cubic HfAg₂Zn (No. 225)
functional: HSE06 hybrid DFT
calculated bandgap energy: 0.0 eV